interstitial O atom in the vicinity of the a-HfO2/a-SiO2 interface, d = 6.0 Å from interface 1 into a-HfO2, bonding: 2 O (q = +2), 3 Hf (q = -2) by HSE06 hybrid DFT (remark: one site in one model; the defect moves or rebonds away from this site; its depth differs with its charge) → net spin moment, q = -1 1 μB, length of the shortest bond formed by the O atom, with Hf, charge state -1 2.022 Å, IAO atomic charge of O for the defect in charge state -1 -0.73 e, Hirshfeld spin moment of the O atom carrying the most spin, charge state -1 0.78 μB
Si vacancy near the SiO2 interface on both polar faces of 4H-SiC (model 3), z = 3.2 Å on the 4H-SiC side of interface 1 (Si-face (0001) 4H-SiC against SiO2), bonded to 4 C atoms by HSE06 hybrid DFT (remark: one site in one model) → net spin moment, q = -1 3 μB, closest C–C distance across the vacancy at charge -1 3.30 Å, Hirshfeld spin moment of the C atom carrying the most spin, charge state -1 0.52 μB
vacant Si site near the interface between a SiO2 overlayer and Si0.75Ge0.25(110) constrained to the in-plane lattice of Si, 8.7 Å deep in Si0.75Ge0.25 from interface 1, site coordinated by 3 Ge and 1 Si by HSE06 hybrid DFT (remark: one site in one model) → net spin moment, q = +2 0.00 μB, closest Ge–Ge distance across the vacancy at charge +2 3.69 Å
silicon monovacancy near the interface of Si2N2O with the (001) face of silicon, d = 0.9 Å into Si from interface 1, site coordinated by 2 N and 2 Si atoms by HSE06 hybrid DFT (remark: one site in one model; its rebonding leaves an atom further out short of a bond) → net spin moment, q = +2 0.00 μB, shortest interatomic distance across the vacant site, N-Si, for charge state q = +2 1.76 Å
N dangling bond backed by three Ga, with the N replaced by O, near the Si3N4/polar Al0.25Ga0.75N interfaces, 1.0 Å deep in Al0.25Ga0.75N, interface 2, N-face (000-1) Al0.25Ga0.75N/Si3N4 by HSE06 hybrid DFT (remark: one site in one model) → net spin moment, q = 0 0.00 μB, length of the shortest bond formed by the O atom, with Ga, charge state 0 1.889 Å, IAO atomic charge of O for the defect in charge state 0 -0.74 e
an O vacancy near the interface of SiO2 on GaN(1-100), 5.4 Å into the amorphous SiO2 from interface 1, at a site bonded to 2 Si by HSE06 hybrid DFT (remark: one site in one model) → net spin moment, q = +2 0.00 μB, closest Si–Si distance across the vacancy at charge +2 4.42 Å
regular silicon-silicon bond with extra fluorine close to the interface between SiO2 and Si(001) (model 2), distance from interface 1 into the Si: 1.9 Å by HSE06 hybrid DFT (remark: one site in one model) → net spin moment, q = +1 0.00 μB, length of the shortest bond formed by the F atom, with Si, charge state +1 1.768 Å, IAO atomic charge of F for the defect in charge state +1 -0.46 e
a Ge vacancy near the interface of HfO2 on Ge(001), 4.7 Å into the Ge from interface 1, the upper (001) face of Ge against HfO2, at a site bonded to 4 Ge by HSE06 hybrid DFT (remark: one site in one model) → net spin moment, q = +2 0.00 μB, closest Ge–Ge distance across the vacancy at charge +2 3.47 Å